[r2SCAN] Na₃Sc₂O₄F [R3̄m]: E_compound − E_competing phases = 1 meV per atom
[r2SCAN] LaRuGe [Cmcm]: volume per atom = 22.2 Å^3/atom